Ta5Nb6Pd (Immm)
functional: r2SCAN
ΔHf: -0.05 eV/atom

BeAg2SnSe4 (I-42m)
functional: MS0
ΔHf: -0.35 eV/atom

hexagonal SrPtZn (#194)
functional: vdW-DF2
remark: doubtful: it includes the strain energy of another functional's geometry
ΔHf: -0.93 eV/atom

Fe3Ni8 (C2/m)
functional: HSE06
remark: doubtful: it includes the strain energy of another functional's geometry
ΔHf: -0.19 eV/atom

tetragonal TiTa4W5 (#123)
functional: SG4
remark: doubtful: it includes the strain energy of another functional's geometry
ΔHf: -0.05 eV/atom

orthorhombic CrOCl (#59)
functional: r2SCAN+rVV10
ΔHf: -2.04 eV/atom
observed: formation enthalpy -139 kcal/mol

trigonal Sb2Te3 (#164), 2D form, 1 layer
functional: SCAN+rVV10
ΔHf: -0.04 eV/atom

tetragonal TiGeSe4 (#88)
functional: r2SCAN
ΔHf: -0.53 eV/atom